Simulation summary

TiN(111), with a full layer of O in the places of the next N, and H on one O in three versus amorphous Si3N4 with 4.3 NH2 and 4.3 NH per nm², initial uptake of MoF6 with no inhibitor, precursor at 10 Pa by transition-state theory on optB88-vdW//r2SCAN+rVV10 (no better than guessing on published processes) (remark: r2SCAN+rVV10 missed its lab check on sticking probabilities; first steps on ideal surfaces, not a film's selectivity; one patch of a glass that a learned potential made; the slab has a lower form; this approach missed its lab check on selectivity) => log10 of the uptake rate on oxidised TiN over that on Si3N4 (250 °C) 0.5, log10 of the uptake rate on oxidised TiN over that on Si3N4 (400 °C) 1.5